Calculated properties

Q: What does r2SCAN meta-GGA give for interstitial Mo in monoclinic HfO2 (space group P21/c) (net spin 0 μB at charge 0 and 1 μB at charge -1, in a metastable form at charge 0) (remark: a lower electronic state was found; the host also self-traps holes; such energies were too low in their lab check)?
A: The vertical emission energy for radiative hole capture at charge state -1 is 2.95 eV.